First-principles data

* (111) Cu3Au-type MnNi3 surface, 4.0-Å-thick slab: PBEsol mean distance to the closest neighbouring atom 2.416 angstrom, geometric slab thickness excluding atomic radii 2.212 angstrom, shortest interatomic distance d_min 2.394 angstrom
* monoclinic Ge4S2TeSe (Pm, no. 6): LDA hole effective mass (harmonic mean over directions) 0.419 m₀, modulus of rigidity (Hill average) 22.60 GPa, modulus of elasticity (Hill average) 56.88 GPa, highest Gamma-point phonon wavenumber of the calculated cell 305.9 cm⁻¹, Poisson's ratio (Hill) 0.259
* monoclinic Sb2SSeTe (Pm, no. 6), sheet, 2-layer stack: PBEsol+D3(BJ) (remark: doubtful) ionisation energy 4.77 eV
* TiO2, (001) film, about 9 Å thick, with Se for the outermost O: PBE ionisation energy 6.64 eV
* wurtzite ZnO, N substitutional on O, 1 out of 18: AM05 total spin moment per cell 0.954 μB, largest single-site spin moment (m_max) 0.259 μB
* tetragonal MoWSi4 (P4/mmm, no. 123), neutral vacant Mo site, 24-atom supercell, referenced to the pure elements: PBE formation energy 3.92 eV
* monoclinic BiSbSTe2 (Cm, no. 8): PBE+D3 (remark: doubtful: the gap is so narrow that the bands may be inverted) hole effective mass (harmonic mean over directions) 0.143 m₀
* (11-20) trigonal AlIn2NP2 surface (P3m1, no. 156), 5.8-Å-thick slab: MACE-MPA-0 (machine-learned potential) surface energy 0.69 J/m^2
* hexagonal BN (P-6m2, no. 187), sheet, 2-layer stack: revPBE (remark: doubtful) ionisation energy 5.77 eV
* (10-10) rhombohedral AgCo surface (R-3m, no. 166), 6.3-Å-thick slab: r2SCAN average DOS within approximately ±0.2 eV of the Fermi level 0.596 states/eV per atom, spin polarization near the Fermi level -45.00 %, largest single-site spin moment (m_max) 2.026 μB
* (11-20) rhombohedral CdMgSSe surface (R3m, no. 160), 6.2-Å-thick slab: HSE06 ionisation energy 6.60 eV
* trigonal Zn2SSe (P3m1, no. 156): PBEsol heat of formation -0.72 eV/atom